Simulation summary

Within DFT-r2SCAN, hexagonal scandium silver oxide (ScAgO2) (space group #194) (at the lattice parameters of LuAgO2) is found to have a single-crystal elastic constant C33 of 231.7 GPa, a single-crystal elastic constant C44 of 21.91 GPa, a VRH Poisson's ratio of 0.284, a longitudinal acoustic velocity (polycrystalline average) of 5.224 km s⁻¹, a polycrystalline shear wave velocity of 2.868 km s⁻¹ and an elastic Debye temperature θD of 380.1 K.
orthorhombic indium tungsten nitride (InWN3) (space group #26) (biaxially strained by +3% in the (001) plane) was studied in DFT (LDA), where its computed Eg^dir equals 1.162 eV.
trigonal Pt3 S5 Se5 Sn2 (space group #156) was studied in HSE06+D3(BJ), where its computed Eg^dir equals 1.176 eV.
SrZrBiSbO8 (space group Cm) was studied in DFT-HSE06, where its average electron effective mass equals 0.35 m_0.
Sc2MnMoO6 (space group R3) was studied in r²SCAN+rVV10, where its computed VBM–CBM gap equals 0.00 eV.
Within DFT-HSE06, LaNbS4 (space group I41/a) is found to have a computed VBM–CBM gap of 2.13 eV.
orthorhombic zinc indium tin phosphide (ZnIn2SnP4) (space group #25) was studied in DFT-PBEsol, where its energy per atom referenced to the I-42m atomic arrangement equals 25.44 meV/atom.
Within DFT-HSE06, monoclinic Br2 Cl4 K1 Mo1 Rb1 (space group #5) (uniaxial strain ε = +1.2% along [001]) is found to have a computed VBM–CBM gap of 1.30 eV.
Within HLE17, triclinic vanadium silver oxide (V2AgO6) (space group #2) is found to have a net magnetization of 0.11 μ_B/atom.
cubic iron silicide (Fe3Si) (space group #225) (uniaxial strain ε = +1.2% along [001]) was studied in DFT (LDA), where its net magnetization equals 1.03 μ_B/atom. As measured, unstrained Fe3Si (D0_3 (AlFe3 type), Fm-3m) has a saturation moment per atom of 1.21 μB (6.5 K).
triclinic gold indium sulfide (Au5InS4) (space group #2) (at the lattice parameters of Au5BiS4) was studied in DFT-HSE06, where its computed VBM–CBM gap equals 0.39 eV.
ZrTa2NiSi4 (space group Pmm2) (at 3 GPa) was studied in DFT-r2SCAN (remark: doubtful), where its electronic DOS in a window of about ±0.2 eV centered on the Fermi energy equals 0.343 states/eV per atom.